First-principles data

double perovskite Ba2ZnMoO6 by r²SCAN → total magnetic moment per atom 0.00 Bohr magnetons per atom
tetragonal CaLaPt [P4/mmm] by r²SCAN → total magnetic moment per atom 0.00 Bohr magnetons per atom
cubic Ta2ReOs [Fm-3m] by r²SCAN → total magnetic moment per atom 0.00 Bohr magnetons per atom
orthorhombic La3FeO6 [Cmc2_1] by r²SCAN → total magnetic moment per atom 0.50 Bohr magnetons per atom